chromium tantalate in I4<sub>1</sub>md / MACE-MPA-0 (machine-learned potential) / volume: 11.3 Å^3/atom